Calculated properties

At the r²SCAN+rVV10 level, the etch step (*O)SiF3 + HCl(g) → *OH + SiClF3(g) (HCl breaking the last Si-O back bond; once the site has reacted with 2 HF) on low-cristobalite SiO₂(101) with 4.9 NH₂ per square nanometre (cell area 1.63 nm²) (remark: the surface is metastable, as it has a lower form) shows a Si-Cl distance at the transition state (a bond that the reaction forms) of 2.57 Å, a O-H distance at the transition state (a bond that the reaction forms) of 1.12 Å, a Cl-H distance at the transition state (a bond that the reaction breaks) of 1.70 Å, a Si-O distance at the transition state (a bond that the reaction breaks) of 1.71 Å and a lower bound on the transition state's imaginary frequency of 351 cm-1.
At the r²SCAN+rVV10 level, the etch step (*Si)2(*SiH)Si• + CH3Cl(g) → (*Si)2(*SiH)SiCl + CH3(g) (the dangling bond taking Cl from CH3Cl) on Si(100)-(2×1), with one H on each dimer atom (1.18 nm² cell) shows a Si-Cl distance at the transition state (a bond that the reaction forms) of 2.44 Å, a Cl-C distance at the transition state (a bond that the reaction breaks) of 2.02 Å and a lower bound on the transition state's imaginary frequency of 339 cm-1.